First-principles data

PBE predicts that monoclinic PdPTe(010) in Cm (d_slab = 9.1 Å) has a work function φ of 4.84 eV.
PBEsol predicts that rhombohedral AlBAs2(11-20) in R3m (d_slab = 3.7 Å) has a calculated energy band gap of 1.45 eV.
RPBE predicts that orthorhombic Ni2GeSi(110) in Pmm2 (d_slab = 4.6 Å) has a D(E) averaged from about 0.2 eV below to about 0.2 eV above E_F of 0.405 states/eV per atom.
AM05 gives orthorhombic PtPdGe2(100) in Pmn21 (d_slab = 5.5 Å) a work function φ of 4.42 eV.